AgPt5Se (P4/mmm) was studied in SevenNet-0 (machine-learned potential), where its incompressibility equals 181 GPa.

Within DFT (PBEsol), Ca2Cu2O2S2Zn (I4/mmm) is found to have an incompressibility of 97 GPa.

Within MACE-MPA-0 (machine-learned potential), Mg3O6Y2 (R3m) is found to have an incompressibility of 100 GPa.

Within DFT (PBEsol), GaAl4N2As3 (I-4m2) is found to have an incompressibility of 101 GPa.

Within r2SCAN meta-GGA, CoHf2In (P4/mmm) is found to have an incompressibility of 118 GPa.

CuGeO5Sn (C2/c) was studied in SevenNet-l3i5 (machine-learned potential), where its incompressibility equals 98 GPa.

Cl3CsHg (Pm-3m) (on the lattice of CsPbCl3) was studied in DFT (PBEsol), where its incompressibility equals 11 GPa.

Within DFT (PBEsol), HgPb2S2Te (Cm) is found to have an incompressibility of 33 GPa.